According to PET-MAD-S 1.6 (machine-learned potential), orthorhombic TiTaAgAl3 in Amm2 has a formation energy per atom of -0.23 eV atom⁻¹.
According to LDA, monoclinic CsSc3Au2Te6 in C2/m has a formation energy per atom of -0.96 eV atom⁻¹.